DFT results

hexagonal-diamond Ge (space group P6₃/mmc), substitutional lithium dopant (Li_Ge), doped with 3.12% lithium | DFT-HSE06 | theoretical highest occupied to lowest unoccupied eigenvalue gap 0.000 eV
SrAl₂As₂ (space group P6₃/mmc), neutral arsenic-site vacancy (V_As), 40-atom simulation cell | DFT (LDA) (remark: doubtful: the moment doesn't fit the electron count, so bands are partly filled on this k-mesh) | theoretical highest occupied to lowest unoccupied eigenvalue gap 0.000 eV
CuAsO₄ (space group I4̄), gold substitutional on copper (Au_Cu), 1 in every 4 substituted | DD-RSH-CAM | theoretical highest occupied to lowest unoccupied eigenvalue gap 3.483 eV
chalcopyrite CdSnAs₂ (space group I4̄2d), molybdenum substitutional on tin (Mo_Sn), 1 in every 8 substituted | DFT-PBEsol | theoretical highest occupied to lowest unoccupied eigenvalue gap 0.000 eV
Ni2VPO7 (space group Cm), Cr substituting for Ni, 1 in 6 | r2SCAN+rVV10 | theoretical highest occupied to lowest unoccupied eigenvalue gap 0.354 eV
AgIn₂AsS₂ (space group I4̄m2), tellurium substitutional on arsenic (Te_As), 1 in every 5 substituted | r2SCAN+rVV10 | theoretical highest occupied to lowest unoccupied eigenvalue gap 0.000 eV
Ag₄InBi (space group F4̄3m), lead substitutional on indium (Pb_In), 1 in every 4 substituted | LAK | theoretical highest occupied to lowest unoccupied eigenvalue gap 0.000 eV
CrPd₂O₆, neutral oxygen-site vacancy (V_O) (next to 1 Cr and 2 Pd) in a sheet, 27-atom simulation cell | DFT-PBEsol (remark: doubtful: the run may have ended in a false, metastable or unconverged electronic or spin state) | theoretical highest occupied to lowest unoccupied eigenvalue gap 0.040 eV